Computed values

r2SCAN on HSE06 geometries gives the hydrogen-scandium pair (Hᵢ–Sc_{Al}) in AlN (net charge 0, electron spin 1/2, roughly Cs local symmetry) (remark: this charge is never the stable one) a summed spin population Σρ(Al) of 0.06 electrons, a summed spin population Σρ(H) of 0.51 electrons, a summed spin population Σρ(N) of 0.41 electrons and a summed spin population Σρ(Sc) of 0.02 electrons.
r2SCAN on HSE06 geometries gives Al on Si's site next to B on C's site in 4H-SiC (space group P63mc) (4H polytype, charge +1, spin 1/2, on the hexagonal site of Si and the quasi-cubic site of C, about Cs symmetry) (remark: this charge is never the stable one; probably depends on the cell's size; a mean over unlike nuclei or directions) a summed spin population Σρ(Al) of 0.00 electrons, a summed spin population Σρ(B) of 0.13 electrons, a summed spin population Σρ(C) of 0.79 electrons and a summed spin population Σρ(Si) of 0.08 electrons.
r2SCAN on HSE06 geometries predicts that Al on Y's site next to Si on Y's site in cubic Y2O3 (space group Ia-3) (charge 0, spin 1/2, on the Y site with 6 O at a mean 2.28 Å and the Y site with 6 O at a mean 2.28 Å, about C1 symmetry) (remark: this charge is never the stable one) has a summed spin population Σρ(Al) of 0.00 electrons, a summed spin population Σρ(O) of 0.38 electrons, a summed spin population Σρ(Si) of 0.01 electrons and a summed spin population Σρ(Y) of 0.61 electrons.
r2SCAN on HSE06 geometries gives F on O's site next to Ga on Al's site in alpha-Al2O3 (space group R-3c) (charge 0, spin 1/2, about C1 symmetry) (remark: this charge is never the stable one) a summed spin population Σρ(Al) of 0.02 electrons, a summed spin population Σρ(F) of 0.11 electrons, a summed spin population Σρ(Ga) of 0.48 electrons and a summed spin population Σρ(O) of 0.39 electrons.
PBEsol on HSE06 geometries predicts that the nitrogen-aluminum pair (NO–AlLa) in hexagonal La₂O₃ (space group P-3m1) (defect charge +2, S = 1/2, O position (4 × La, d_avg = 2.39 Å), ~C1 point symmetry) has a summed spin population Σρ(Al) of 0.01 electrons, a summed spin population Σρ(La) of 0.03 electrons, a summed spin population Σρ(N) of 0.61 electrons and a summed spin population Σρ(O) of 0.35 electrons.
PBEsol on HSE06 geometries gives the fluorine-aluminum pair (FO–AlGe) in α-quartz GeO₂ (space group P3₁21) (spin-1/2 center with charge +1 and roughly C1 symmetry) (remark: HSE06, which gave the structure, may spread the hole too far) a summed spin population Σρ(Al) of -0.01 electrons, a summed spin population Σρ(F) of 0.00 electrons, a summed spin population Σρ(Ge) of -0.01 electrons and a summed spin population Σρ(O) of 1.02 electrons.
HSE06 gives the lithium-aluminum pair (LiGa–AlGa) in monoclinic Ga₂O₃ (S = 1/2 center of charge -1 and roughly C1 symmetry, on one Ga site coordinated by 4 O at 1.84 Å on average and another by 6 O at 2.00 Å on average) a summed spin population Σρ(Al) of 0.00 electrons, a summed spin population Σρ(Ga) of -0.02 electrons, a summed spin population Σρ(Li) of 0.00 electrons and a summed spin population Σρ(O) of 1.02 electrons.
r2SCAN on HSE06 geometries gives the yttrium-aluminum pair (YZr–AlZr) in monoclinic ZrO₂ (spin-1/2 center with charge -1 and roughly C1 symmetry) (remark: this charge is never the stable one) a summed spin population Σρ(Al) of -0.01 electrons, a summed spin population Σρ(O) of 1.02 electrons, a summed spin population Σρ(Y) of 0.01 electrons and a summed spin population Σρ(Zr) of -0.02 electrons.